amorphous InGaZnO4 of low density (5.24 g/cm³), O atom (bonded to 1 In, 1 Ga and 2 Zn; 2.83 Å from the defect) at interstitial H (charge -1; as a hydroxyl; nearest metals Ga at 2.5 Å, In at 2.6 Å, In at 2.8 Å, In at 2.8 Å and In at 3.1 Å) | r2SCAN (remark: such values missed their lab check; a learned potential made the glass; metals trap two of the electrons, and in HSE06 such forms are almost never as stable as charge +1) | quadrupole coupling C_Q of ¹⁷O: 3.24 MHz | field-gradient asymmetry η: 0.67
amorphous indium-zinc oxide (1:1 In:Zn), O atom (bonded to 3 In; to 4 In without the defect; 2.15 Å from the defect) at an O vacancy (charge +2; the missing O was bonded to 4 In; nearest metals In at 2.1 Å, In at 2.3 Å, In at 2.3 Å, In at 2.6 Å and Zn at 3.0 Å) | LAK on r²SCAN geometries (remark: such values missed their lab check; a learned potential made the glass) | quadrupole coupling C_Q of ¹⁷O: 3.87 MHz
amorphous indium-gallium oxide (1:1 In:Ga), O atom (of a hydroxyl; neighbours Ga at 1.91 Å (which has 5 O), Ga at 2.03 Å (5 O), In at 2.63 Å (7 O); H at 0.985 Å; 0.99 Å from the defect) at interstitial H (charge -1; as a hydroxyl; nearest metals Ga at 2.5 Å, Ga at 2.5 Å, Ga at 2.5 Å, In at 2.5 Å and Ga at 3.1 Å) | LAK on r²SCAN geometries (remark: such values missed their lab check; a learned potential made the glass; metals trap two of the electrons, and in HSE06 such forms are almost never as stable as charge +1; includes a lasting rearrangement of the glass) | quadrupole coupling C_Q of ¹⁷O: -5.27 MHz | field-gradient asymmetry η: 0.66